First-principles data

Crystal & Space group & Case & Functional & Remark & Result & observed \\
\hline
scandium nitride (ScN) & P6_3/mmc, no. 194 & +1.5% biaxial strain in the (0001) plane, other dimensions held & PBE0 & - & calculated bandgap energy 2.17 eV & unstrained ScN (Fm-3m): band gap = 0.9 eV \\
Mo4Ti8CN3 & P-3m1, no. 164 & - & MACE-MPA-0 (machine-learned potential) & - & mean atomic volume 13.2 Å^3/atom & - \\
CuInBr4 & P2/m & - & PET-OMAD-S+D3(BJ) (machine-learned potential) & - & formation energy from the elements -0.80 eV per atom & - \\
Bi2BaTe4 & - & free-standing 2D crystal & GGA-PBE & - & ionisation energy 5.71 eV & - \\
SnGe3SSe3 & Pmm2, no. 25 & - & GGA-PBEsol & - & a 3.933 Å; b lattice parameter 5.644 Å; unit-cell parameter c 8.085 Å; calculated density 5.604 g/cm³; mean nearest-neighbour (NN) spacing 2.669 Å; minimum first-shell coordination distance d_min of Se 2.633 Å & - \\
AlGa3Sb3As & Amm2, no. 38 & +1.2% biaxial strain in the (001) plane & DFT-LDA & doubtful: the gap is so narrow that the bands may be crossed or inverted & calculated direct band gap 0.129 eV & - \\
cubic perovskite barium stannate & - & +0.5% uniaxial strain along [001] & r²SCAN & - & calculated direct band gap 1.996 eV & unstrained BaSnO3 (Pm-3m): smallest direct gap = 3.5 eV (single crystal, onset of direct absorption, approximate, ellipsometry) \\
HgZn2CdSe2Te2 & Cmm2, no. 35 & +2.25% shear strain between [010] and [100] & PBEsol+D3(BJ) & doubtful: the gap is so narrow that the bands may be crossed or inverted & calculated bandgap energy 0.10 eV & - \\